ScInNP [P3m1], biaxially strained by +2.25% in the (0001) plane / WC / energy relative to the unstrained cell: 10.16 meV/atom / mean in-plane stress, positive in tension: 3.719 GPa
SnHfSe<sub>4</sub> [P-3m1], biaxially strained by -0.8% in the (0001) plane / MACE-MPA-0+D3(BJ) (machine-learned potential) / energy relative to the unstrained cell: 1.267 meV/atom / mean in-plane stress, positive in tension: -1.030 GPa
Ge<sub>4</sub>SSe<sub>3</sub> [Pm], +1% uniaxial deformation along [001] / rev-vdW-DF2 / energy relative to the unstrained cell: 0.270 meV/atom / uniaxial stress, positive in tension: 0.473 GPa
ZnBa<sub>2</sub>Sb<sub>2</sub> [Ibam], biaxially strained by +1% in the (001) plane, cell otherwise fixed / PET-MAD-S 1.6 (machine-learned potential) / energy relative to the unstrained cell: 1.772 meV/atom / mean in-plane stress, positive in tension: 0.764 GPa
ZnGeN<sub>2</sub> (zinc germanium nitride) [P3m1], biaxially strained by +2.25% in the (0001) plane / PBE+D3(BJ) / energy relative to the unstrained cell: 11.78 meV/atom / mean in-plane stress, positive in tension: 6.864 GPa
Sn<sub>2</sub>Mg<sub>3</sub>CdO<sub>8</sub> [Imm2], sheared by +1.5% between the [010] and [100] axes / PBEsol / energy relative to the unstrained cell: 0.327 meV/atom / shear stress: 0.560 GPa
CuCo<sub>7</sub>Ta<sub>4</sub> [C2/m], biaxially strained by +0.5% in the (100) plane / MACE-MPA-0 (machine-learned potential) / energy relative to the unstrained cell: 0.707 meV/atom / mean in-plane stress, positive in tension: 1.754 GPa
Al<sub>2</sub>ZnNi<sub>2</sub>Fe [Pm], -1% uniaxial deformation along [001] / PET-OMat-S (machine-learned potential) / energy relative to the unstrained cell: 0.570 meV/atom / uniaxial stress, positive in tension: -1.518 GPa
BN [P-6m2], +1% biaxial strain in the (0001) plane / GFN1-xTB (tight binding) / energy relative to the unstrained cell: 6.030 meV/atom / mean in-plane stress, positive in tension: 10.21 GPa
Co2Ni2SiGe3 [Pm], -1% uniaxial strain along [010] / MACE-MPA-0 (machine-learned potential) / energy relative to the unstrained cell: 0.211 meV/atom / uniaxial stress, positive in tension: -0.514 GPa
CoPd [P-3m1], biaxially strained by -1% in the (0001) plane / MEAM (force field) (remark: not the ground state) / energy relative to the unstrained cell: 2.976 meV/atom / mean in-plane stress, positive in tension: -3.755 GPa
CaBaF<sub>4</sub> [P4/mmm], biaxially strained by +2% in the (001) plane / r2SCAN / energy relative to the unstrained cell: 4.104 meV/atom / mean in-plane stress, positive in tension: 2.351 GPa
SnHfSr<sub>2</sub>O<sub>6</sub> [I4/m], biaxially strained by -3% in the (001) plane / MACE-MPA-0 (machine-learned potential) / energy relative to the unstrained cell: 22.83 meV/atom / mean in-plane stress, positive in tension: -9.296 GPa
SnSi<sub>3</sub> [P-4m2], +2.25% [110] uniaxial strain, lateral dimensions fixed / PBE / energy relative to the unstrained cell: 4.294 meV/atom / uniaxial stress, positive in tension: 2.561 GPa
SnSiO<sub>4</sub> [Cmmm], biaxially strained by -2% in the (001) plane / PET-OMat-S (machine-learned potential) / energy relative to the unstrained cell: 10.20 meV/atom / mean in-plane stress, positive in tension: -8.301 GPa
EuO (europium monoxide) [Fm-3m], +0.5% uniaxial deformation along [111] / MACE-MPA-0 (machine-learned potential) / energy relative to the unstrained cell: 0.194 meV/atom / uniaxial stress, positive in tension: 0.750 GPa